DFT results

compound; case; functional; remark; total electron-impact ionization cross section at 10 eV [Å²]; total electron-impact ionization cross section at 12 eV [Å²]; total electron-impact ionization cross section at 15 eV [Å²]; total electron-impact ionization cross section at 20 eV [Å²]; total electron-impact ionization cross section at 30 eV [Å²]; total electron-impact ionization cross section at 50 eV [Å²]
gaseous WHF4; name: tetrafluorohydridotungsten; binary-encounter-Bethe (BEB) theory on Hartree-Fock orbitals with an ωB97M-V threshold; "not checked against measurements; Hartree-Fock's electronic state may differ from DFT's"; 0.0125; 0.0988; 0.221; 0.873; 3.27; 5.88